According to GGA-PBEsol, orthorhombic BeN2Si(100) surface (Pna21, orthorhombic) (10.0-Å-thick slab) has a specific surface energy of 2.6 J m⁻².
At the SOGGA level, SnSr2(001) surface (Pnma, orthorhombic) (15.0-Å-thick slab) (remark: doubtful: it includes the strain energy of another functional's geometry) shows a specific surface energy of 0.6 J m⁻².
According to PET-OMat-S (machine-learned potential), Br2Cl2CuRb2(110) surface (Cmce, orthorhombic) (9.8-Å-thick slab) has a specific surface energy of 0.1 J m⁻².
According to MACE-MPA-0 (machine-learned potential), La2PdPt3Sn2(11-20) surface (P3m1, trigonal) (4.6-Å-thick slab) has a specific surface energy of 0.9 J m⁻².
According to MACE-MPA-0 (machine-learned potential), As4BGa2In(010) surface (Cm, monoclinic) (3.9-Å-thick slab) has a specific surface energy of 0.3 J m⁻².
At the CHGNet 0.3.0 (machine-learned potential) level, Co4FeNi8(100) surface (C2/m, monoclinic) (11.6-Å-thick slab) shows a specific surface energy of 1.9 J m⁻².
At the LDA level, the (0001) surface of MnFe2Ni2 (R-3m) (8.0 Å film) (remark: doubtful: it includes the strain energy of another functional's geometry) shows a specific surface energy of 2.8 J m⁻².
According to HSE, Ru3ScSn2(10-10) surface (P-3m1, trigonal) (3.9-Å-thick slab) (remark: doubtful: it includes the strain energy of another functional's geometry) has a specific surface energy of 2.2 J m⁻².
At the SevenNet-0 (machine-learned potential) level, the (100) surface of Zr2MoGe2 (P4/mbm) (6.8 Å film) shows a specific surface energy of 2.0 J m⁻².
According to HSE, the (100) surface of WCo2Ni (I4/mmm) (7.2 Å film) (remark: doubtful: it includes the strain energy of another functional's geometry) has a specific surface energy of 3.4 J m⁻².
At the PET-OMAD-S (machine-learned potential) level, the (11-20) surface of Hf6CN2 (P-31m) (8.3 Å film) shows a specific surface energy of 2.3 J m⁻².
At the GGA-PBEsol level, Hg2SeTe4Zn3(11-20) surface (R3m, rhombohedral) (8.7-Å-thick slab) shows a specific surface energy of 0.2 J m⁻².
According to r²SCAN+SOC, In3Ir2TiZr2(010) surface (Amm2, orthorhombic) (19.3-Å-thick slab) (remark: doubtful: it includes the strain energy of another functional's geometry) has a specific surface energy of 1.8 J m⁻².
At the HSE level, AsAu2PSr2(11-20) surface (P-6m2, hexagonal) (4.4-Å-thick slab) (remark: doubtful: it includes the strain energy of another functional's geometry) shows a specific surface energy of 0.8 J m⁻².
According to HSE, the (010) surface of BaMgS2 (Pmmn) (12.5 Å film) has a specific surface energy of 0.5 J m⁻².
At the GGA-PBEsol level, O4VW(100) surface (P-421m, tetragonal) (9.4-Å-thick slab) (remark: doubtful: the cell isn't fully relaxed) shows a specific surface energy of 1.2 J m⁻².
According to GGA-PBEsol, AgBaI3(001) surface (C2/m, monoclinic) (10.2-Å-thick slab) has a specific surface energy of 0.2 J m⁻².
According to WC, LiSe2Tl(110) surface (I-42d, tetragonal) (4.2-Å-thick slab) (remark: doubtful: it includes the strain energy of another functional's geometry) has a specific surface energy of 0.3 J m⁻².
According to r²SCAN+SOC, Au4LaMgZn2(10-10) surface (R-3m, rhombohedral) (6.4-Å-thick slab) (remark: doubtful: it includes the strain energy of another functional's geometry) has a specific surface energy of 1.0 J m⁻².
According to MACE-MPA-0 (machine-learned potential), the (100) surface of Ca6ZnGa (I4/mmm) (13.1 Å film) has a specific surface energy of 0.5 J m⁻².
According to BEEF-vdW, Ni5PPt6(010) surface (Immm, orthorhombic) (10.4-Å-thick slab) (remark: doubtful: it includes the strain energy of another functional's geometry) has a specific surface energy of 2.1 J m⁻².
At the HSE level, the (100) surface of Ag4Al5 (P-1) (8.1 Å film) (remark: doubtful: it includes the strain energy of another functional's geometry) shows a specific surface energy of 0.9 J m⁻².
According to r²SCAN, the (110) surface of Fe3Pt2Ni (P4/mmm) (11.2 Å film) has a specific surface energy of 2.2 J m⁻².
According to r²SCAN, the (100) surface of AlGa2N3 (Cmc21) (9.5 Å film) has a specific surface energy of 2.0 J m⁻².
At the r²SCAN+D3(BJ) level, the (11-20) surface of CaCu2Al (R-3m) (12.6 Å film) shows a specific surface energy of 1.5 J m⁻².
At the r²SCAN+SOC level, Pt5Sn(010) surface (Cmmm, orthorhombic) (11.9-Å-thick slab) shows a specific surface energy of 1.9 J m⁻².
According to AM05, SScSe(100) surface (P-1, triclinic) (7.4-Å-thick slab) (remark: doubtful: it includes the strain energy of another functional's geometry) has a specific surface energy of 0.7 J m⁻².
At the r²SCAN+rVV10 level, CsCl-type AlY(110) surface (10.1-Å-thick slab) shows a specific surface energy of 1.3 J m⁻².
According to HSE, CaIr4Si2(001) surface (P42/mnm, tetragonal) (7.6-Å-thick slab) (remark: doubtful: it includes the strain energy of another functional's geometry) has a specific surface energy of 2.4 J m⁻².
At the EAM (force field) level, AgCu(110) surface (P4/mmm, tetragonal) (4.1-Å-thick slab) shows a specific surface energy of 1.2 J m⁻².
At the r²SCAN level, the (010) surface of Ge3SiC4 (Cm) (16.3 Å film) (remark: doubtful: it includes the strain energy of another functional's geometry) shows a specific surface energy of 0.9 J m⁻².
At the HSE level, Mo3Si2V3(10-10) surface (R32, rhombohedral) (9.7-Å-thick slab) (remark: doubtful: it includes the strain energy of another functional's geometry) shows a specific surface energy of 3.1 J m⁻².